Computed values

According to BEEF-vdW, Zr$_{3}$GeP [P-1, No. 2] (remark: doubtful: it includes the strain energy of another functional's geometry) has an energy relative to the Cmcm order of 107.7 meV/atom. According to SevenNet-l3i5 (machine-learned potential), BaSrIrO$_{4}$ [I4mm, No. 107] has an energy relative to the Cmcm order of -6.412 meV/atom.